When the conversion of adsorbed NH2 and adsorbed oxygen into adsorbed NH and adsorbed OH on Ru(10-11) is calculated with RPBE//rev-vdW-DF2 (remark: not checked against measurements), the ΔE_rxn (species adsorbed separately) is 0.14 eV.
When CH2C(ads) → CH2(ads) + C(ads) on Mo(110) is calculated with RPBE//rev-vdW-DF2 (remark: not checked against measurements), the ΔE_rxn (species adsorbed separately) is -0.03 eV.
We ran rev-vdW-DF2 on the conversion of adsorbed WBr5 and adsorbed SiCl3 into adsorbed WBr4 and adsorbed SiBrCl3 on Si-terminated tetragonal WSi2(112) (remark: this method puts whole depositions too far uphill; the surface itself rearranges) and found that its ΔE_rxn (species adsorbed separately) is 0.96 eV.
When the etch step (*O)3Si(OH) + HCl(g) → (*O)2SiCl(OH) + *OH (HCl breaking the Si-O back bond) on amorphous SiO2 with 1.4 × 10¹⁴ free OH groups/cm² (Si site with initial Si-O bond lengths of 1.62, 1.64, 1.64 and 1.66 Å, cleavage of the 1.66 Å bond, 1.45 nm² surface cell) is calculated with HSE06-D3(BJ)//r²SCAN+rVV10 with a ωB97M-V cluster correction (remark: not checked against measurements; one patch of a glass that a learned potential made; one site of one small amorphous model; other bonds change too; the surface is metastable, as it has a lower form), the ΔE (separated reactants → product) is -1.46 eV.
We ran RPBE//r²SCAN+rVV10 on the reaction SiH2Cl* → SiH2* + Cl* (decomposition of an adsorbed fragment; the group's Cl moves to a surface Si atom that is three or more bonds from its site, and its Si atom bonds to a surface Ge atom that is two bonds from its site) at the two atoms of one dimer (Si-SiH2Cl and Si-Cl) on otherwise clean Si0.5Ge0.5(001)-2×1, strained to the lattice of Si (−2.0%) (2.36 nm² cell) (remark: not checked against measurements; one random arrangement of the alloy; the reference surface relaxed to a lower form) and found that its ΔE to the best-site product found is -0.21 eV.
When the reaction SiMe3Cl → C3H8ClSi* + H* (by C-H scission; SiMe3Cl = chlorotrimethylsilane) on clean copper (111) surface (supercell area of 0.88 nm²) is calculated with rev-vdW-DF2//r²SCAN+rVV10 (remark: not checked against measurements), the reaction energy before product desorption, relative to the separated reactants, with the surface annealed is 0.21 eV.
We ran r²SCAN+rVV10//rev-vdW-DF2 on the reaction CH3CH2CH2CH2* → CH3CH2CH2CH* + H* on Si-terminated NbSi2(10-12) (remark: not checked against measurements) and found that its ΔE_rxn (species adsorbed separately) is 0.07 eV.
When the etch step (*Si)SiF3 + F(g) → *Si• + SiF4(g) (F• breaking the last Si-Si back bond; once the site has reacted with 2 F2) on F-terminated Si(111) with one F per top-layer Si atom (cell area 1.15 nm²) is calculated with HSE06-D3(BJ)//r²SCAN+rVV10 (remark: not checked against measurements; an adsorbed atom starts beneath the surface), the E_rxn, isolated reactants to isolated products is -4.70 eV.
When the reaction Pt(CH3)3(Cp)* → Pt(CH3)2(Cp)* + CH3* on Si-terminated PtSi(011) (axes b < a < c) is calculated with optB88-vdW//rev-vdW-DF2 (remark: this method puts whole depositions too far uphill), the ΔE_rxn (species adsorbed separately) is -2.93 eV.
When Ti(CH3)I3(a) → TiI3(a) + CH3(a) at the Al-terminated Al3Ti(110) surface is calculated with r²SCAN+rVV10//rev-vdW-DF2 (remark: this method puts whole depositions too far uphill; may include the slab's own magnetism), the ΔE_rxn (species adsorbed separately) is 0.17 eV.
We ran optB88-vdW//rev-vdW-DF2 on the reaction CH3CCH* → CH2CCH* + H* on N/Ti-terminated TiN(100) (remark: not checked against measurements) and found that its ΔE_rxn (species adsorbed separately) is -0.03 eV.
When the elementary step CNH* → NH* + C* on C54-TiSi2(131) with Si/Ti termination (indexed with a < b < c) is calculated with RPBE//rev-vdW-DF2 (remark: not checked against measurements; the surface itself rearranges), the ΔE_rxn (species adsorbed separately) is -0.66 eV.
When the elementary step Rh(CH2CHCHCH2)* + * → Rh* + CH2CHCHCH2* on Rh(211) is calculated with optB88-vdW//rev-vdW-DF2 (remark: this method puts whole depositions too far uphill), the ΔE_rxn (species adsorbed separately) is -0.07 eV.
We ran r²SCAN+rVV10//rev-vdW-DF2 on the reaction Mo(CH3NCH2)(N(CH3)2)* → Mo(N(CH3)2)* + CH3NCH2* on Si-terminated tetragonal MoSi2(112) (remark: this method puts whole depositions too far uphill) and found that its ΔE_rxn (species adsorbed separately) is 0.45 eV.
When the reaction SiClCH2CHCH2* → CH2CHCH2* + SiCl* on Ni/Si-terminated NiSi(111) is calculated with optB88-vdW//rev-vdW-DF2 (remark: not checked against measurements; the surface itself rearranges), the ΔE_rxn (species adsorbed separately) is -0.66 eV.
We ran rev-vdW-DF2//r²SCAN+rVV10 on the reaction O-H* + Ru(EtCp)2 → O-Ru(EtCp)* + EtCpH (Ru(EtCp)2 = bis(ethylcyclopentadienyl)ruthenium) at a full inhibitor layer of butylphosphonic acid (bound by BuPO3H2 + OH* → PC4H10O3* + H2O; 1.4 per nm²) on amorphous WO3 with 4.1 OH per nm² (a model of tungsten's native oxide) (1.46 nm² cell) (remark: not checked against measurements; one patch of a glass that a learned potential made) and found that its reaction energy to the adsorbed products, relative to the separated reactants is 0.34 eV.